DFT results

TiIrPd (space group Cmcm) was studied in r²SCAN, where its volume equals 14.7 Å³/atom.